The recoil ejection of SiHCl2 from the surface of hydrogen-terminated silicon (110) surface (one H per topmost atom) after uptake of 1.6 HCl per square nanometer (kick along the outward normal to the group SiHCl2 as a whole, which has 1 Si-Si bond to the surface and whose Si lies 1.09 Å below the highest atom, 1.25 nm² cell at 0 K) was studied in r2SCAN meta-GGA, where its length of its Si-Si bond to the surface (before the kick) equals 2.36 Å, its mean silicon-chlorine bond length within the group before the kick equals 2.06 Å, its length of the group's internal Si-H bond before the kick equals 1.48 Å and its pre-recoil total Bader charge of the fragment equals -0.25 e.